DFT results

## fluorinated bixbyite In2O3(111) surface (3.4 bridging F/nm²), surface In atom (bonded to 4 O and 2 F; 1.2 Å below the surface's top heavy atom; one of 3 alike)
r2SCAN ΔSCF on r2SCAN+rVV10 geometries results
remark: its lab check passed, but had no case like this; its calibration, in a metal, may not carry over
In 3d5/2 core ionization energy (vacuum-level reference, calibrated using one measured peak): 450.34 eV

## bare amorphous InGaZnO4, surface In atom (bonded to 4 O, and to N of the adsorbate; 1.1 Å below the adsorbate-free surface's top heavy atom) beside intact adsorbed Zr(NMe2)4, coverage 0.86 per nm²
HSE06 ΔSCF on r2SCAN+rVV10 geometries results
remark: its lab check passed, but had no case like this; one small patch, and a learned potential made the glass; partly dissociated, with a bond stretched by over 18%; its calibration, in a metal, may not carry over
In 3d5/2 XPS binding energy referred to the vacuum level of the surface before adsorption and calibrated to a single measured peak: 450.28 eV